{"formula": "low-density a-InGaZnO4 (ρ = 5.24 g/cm³)", "case": "O atom (bonded to 2 In and 1 Ga; 4.00 Å from the defect) at an O vacancy (charge +2; the missing O was bonded to 1 In and 3 Zn; nearest metals In at 2.2 Å, Zn at 2.3 Å, Zn at 2.4 Å, Zn at 2.5 Å and Ga at 3.6 Å)", "xc": "r2SCAN meta-GGA", "remark": "not checked against measurements; a learned potential made the glass; includes a lasting rearrangement of the glass; without the cell's charged background, about 0.2 eV higher per unit of positive charge; with the core hole its sign may differ", "initial-state ΔBE(O 1s) vs. the O mean in the defect-free film [eV]": 0.03, "initial-state chemical shift of the O 1s XPS binding energy from the same atom's defect-free value [eV]": 0.03}